Calculated properties

DD-PBE0 on HSE06 geometries gives the B-P pair (B(C)–P(Si)) in 3C-SiC (3C polytype, charge +1, spin 1/2, about Cs symmetry, nucleus: Si with 3 C at 1.89 Å and 1 B at 1.95 Å, 1.95 Å from the atom with the most spin) (remark: probably depends on the cell's size) a spin density integrated over the atom's Voronoi cell of 0.001 electrons. r²SCAN on HSE06 geometries gives the C-Si pair (C(O)–Si(Hf)) in ferroelectric orthorhombic HfO₂ (charge -1, spin 1/2, on the O site with 4 Hf at a mean 2.18 Å, about C1 symmetry, nucleus: C with 1 Si at 1.86 Å and 3 Hf at 2.32 to 2.42 Å, part of the defect and with the most spin) (remark: this charge is never the stable one; the electron may be partly the host's own) a spin density integrated over the atom's Voronoi cell of 0.704 electrons.